Computed values

- ordered Ga0.5Sc0.5N (space group P3m1): B3LYP theoretical band gap Eg 2.50 eV